Simulation summary

PBEsol+D3(BJ)-ATM predicts that PuAl (space group P4/mmm, #123) has a density of states within about 0.4 eV of the Fermi level of 1.872 states/eV per atom, a spin polarisation near the Fermi level of 45.81 %, a highest zone-centre vibration of the computed cell of 317.2 cm⁻¹ and a largest spin moment on one atom of 4.214 μB.
DFT-LDA predicts that Au$_9$In$_3$Bi$_2$Sb (space group R3, #146) (pressurized to 4 GPa) has a density of states within about 0.4 eV of the Fermi level of 0.331 states/eV per atom.
HSE predicts that SrCa$_5$Pt$_3$Li$_3$ (space group Cm, #8) (remark: doubtful: the average over energy may be far from the value at the Fermi level itself, and can even change the other way) has a density of states within about 0.4 eV of the Fermi level of 0.454 states/eV per atom.
HSE12s+SOC predicts that Sc$_6$AsP$_2$Sb$_3$ (space group C2/m, #12) (-0.5% equibiaxial strain in (010)) has a density of states within about 0.4 eV of the Fermi level of 0.149 states/eV per atom.
BEEF-vdW predicts that Mo2Se3Te (space group Cm) has a density of states within about 0.4 eV of the Fermi level of 0.297 states/eV per atom.
r²SCAN gives W$_5$Te$_8$ (space group C2/m, #12) a density of states within about 0.4 eV of the Fermi level of 0.519 states/eV per atom.
AM05 predicts that Mg$_3$Cu$_2$Zn$_2$P$_4$ (space group P$\bar{3}$m1, #164) (-2.4% [11$\bar{2}$0] uniaxial strain) has a density of states within about 0.4 eV of the Fermi level of 0.070 states/eV per atom.
HSE03 gives TaNbSe (space group Imma, #74) a density of states within about 0.4 eV of the Fermi level of 0.506 states/eV per atom.
r²SCAN predicts that HfZr$_5$C$_6$ (space group C2/m, #12) (+2.25% equibiaxial strain in (100)) has a density of states within about 0.4 eV of the Fermi level of 0.141 states/eV per atom, an energy relative to the unstrained cell of 20.21 meV/atom and a mean in-plane stress, positive in tension of 10.77 GPa.
GGA-PBEsol gives LiMnSbO (space group Pmma, #51) (with the lattice vectors of LiMnAsO) a density of states within about 0.4 eV of the Fermi level of 0.287 states/eV per atom and a largest spin moment on one atom of 2.528 μB.
r²SCAN gives In5AsAlP7 (space group R3m) a density of states within about 0.4 eV of the Fermi level of 0.140 states/eV per atom.
LAK predicts that V$_4$Pd$_5$Pt$_3$ (space group C2, #5) has a density of states within about 0.4 eV of the Fermi level of 0.740 states/eV per atom.
HSE gives SrCa$_7$Ni$_4$ (space group P1, #1) (+3% equibiaxial strain in (100)) a density of states within about 0.4 eV of the Fermi level of 0.570 states/eV per atom, an energy relative to the unstrained cell of 6.939 meV/atom and a mean in-plane stress, positive in tension of 1.130 GPa.
HSE gives V6Cr5Al (space group Immm) a density of states within about 0.4 eV of the Fermi level of 0.659 states/eV per atom.
DFT-LDA gives Mg$_6$Rh$_4$ZnCdSi$_4$ (space group Cm, #8) a density of states within about 0.4 eV of the Fermi level of 0.248 states/eV per atom.
r²SCAN predicts that Zr$_3$NbGa$_2$C$_2$ (space group P$\bar{3}$m1, #164) (ordered, space group P$\bar{3}$m1, 0% unlike pairs) has a density of states within about 0.4 eV of the Fermi level of 0.363 states/eV per atom and an energy relative to the P3m1 order of 9.651 meV/atom.
r²SCAN predicts that Cu$_3$SbSe$_4$ (space group Pmm2, #25) has a density of states within about 0.4 eV of the Fermi level of 0.519 states/eV per atom and an energy relative to the I-42m order of 64.80 meV/atom.
mBEEF predicts that PtAu (space group Cmmm, #65) has a density of states within about 0.4 eV of the Fermi level of 0.600 states/eV per atom.
HSE predicts that TiNbRh$_6$Pb$_4$ (space group Cmmm, #65) has a density of states within about 0.4 eV of the Fermi level of 0.514 states/eV per atom.
mTASK gives silver(I) oxide (space group Pnma, #62) a density of states within about 0.4 eV of the Fermi level of 0.187 states/eV per atom.
rev-vdW-DF2 predicts that Zr$_4$S$_2$Se$_5$Te (space group P3m1, #156) (+1.5% equibiaxial strain in (0001)) (remark: doubtful) has a density of states within about 0.4 eV of the Fermi level of 0.252 states/eV per atom.
HSE predicts that Zr$_3$Ta$_5$Si$_8$ (space group Pm, #6) has a density of states within about 0.4 eV of the Fermi level of 0.369 states/eV per atom.
MS0 predicts that TiNbCu$_4$Al$_2$ (space group P4/mmm, #123) has a density of states within about 0.4 eV of the Fermi level of 0.496 states/eV per atom, a spin polarisation near the Fermi level of 5.35 % and a largest spin moment on one atom of 0.739 μB.
WC predicts that Rh3Ni3Ag2Al8 (space group P4/mmm) has a density of states within about 0.4 eV of the Fermi level of 0.409 states/eV per atom.
GGA-PBEsol gives ZrTiCo$_2$ (space group Fm$\bar{3}$m, #225) a density of states within about 0.4 eV of the Fermi level of 1.174 states/eV per atom, a spin polarisation near the Fermi level of 2.84 % and a largest spin moment on one atom of 0.584 μB.
r²SCAN predicts that HfRhPb (space group Pnma) (+1.5% uniaxial strain along [100], other dimensions held) has a density of states within about 0.4 eV of the Fermi level of 0.537 states/eV per atom, an energy relative to the unstrained cell of 1.537 meV/atom and a uniaxial stress, positive in tension of 1.634 GPa.
r²SCAN+SOC gives Sn$_6$AlGa$_2$N$_3$ (space group C2/m, #12) a density of states within about 0.4 eV of the Fermi level of 0.311 states/eV per atom.
GGA-PBEsol gives VTi5C6 (space group C2/m) (+1.5% biaxial strain in the (100) plane, other dimensions held) a density of states within about 0.4 eV of the Fermi level of 0.267 states/eV per atom, an energy relative to the unstrained cell of 8.714 meV/atom and a mean in-plane stress, positive in tension of 9.502 GPa.
r²SCAN gives HfPd$_3$Te$_2$Se$_6$ (space group P1, #1) a density of states within about 0.4 eV of the Fermi level of 0.318 states/eV per atom.
HSE gives GdSn$_3$ (space group P4/mmm, #123) a density of states within about 0.4 eV of the Fermi level of 0.412 states/eV per atom and a largest spin moment on one atom of 7.194 μB.
optB88-vdW predicts that Ta$_3$W$_2$Al$_6$ (space group Cmmm, #65) has a density of states within about 0.4 eV of the Fermi level of 0.484 states/eV per atom.
PBEsol+D3(BJ) gives CuInSbSe$_4$ (space group Imma, #74) (with the lattice vectors of CuInSbS$_4$) a density of states within about 0.4 eV of the Fermi level of 0.269 states/eV per atom.